Calculated properties

With DD-PBE0 on HSE06 geometries, we obtain for a Si-site vacancy neighboring B on the Si site in 3C-carborundum (F$\bar{4}$3m, no. 216) (3C polytype, charge -1, spin 1, about Cs symmetry, nucleus: C with 1 B at 1.79 Å and 3 Si at 1.88 Å, 6.25 Å from the atom with the most spin) (remark: the ground state is unsure; may be spin-contaminated) a ¹³C isotropic hyperfine parameter a$_{iso}$ of -14.4 MHz, a ¹³C anisotropic hyperfine parameter b (A∥ = a + 2b) of -1.36 MHz and a Voronoi spin population of the atom of -0.031 electrons. With HSE06 hybrid DFT, we obtain for substitutional O neighboring substitutional Mg in carbon (C) (Fd$\bar{3}$m, no. 227) (charge 0, spin 1, about Cs symmetry, nucleus: C with 3 C at 1.49 to 1.50 Å and 1 Mg at 2.01 Å, 4.31 Å from the atom with the most spin) (remark: the ground state is unsure) a ¹³C isotropic hyperfine parameter a$_{iso}$ of 55.8 MHz, a ¹³C anisotropic hyperfine parameter b (A∥ = a + 2b) of 25.6 MHz, a Voronoi spin population of the atom of 0.438 electrons, a spin-up minus spin-down s occupation in the atom's PAW sphere of 0.024 electrons and a p-orbital spin population in the atom's PAW sphere of 0.277 electrons.